{"formula": "rhombohedral Zr2ZnN", "sg": "R-3m", "xc": "r²SCAN", "remark": "metallic, and in good metals electrons carry most of the heat", "electronic thermal conductivity by Wiedemann Franz at 300 K [W/(m K)]": 19, "bulk over shear modulus": 1.83, "longitudinal sound speed [km/s]": 5.90, "transverse sound speed [km/s]": 3.32, "mean sound speed [km/s]": 3.69, "Debye temperature [K]": 436, "minimum lattice thermal conductivity [W/(m K)]": 1.1}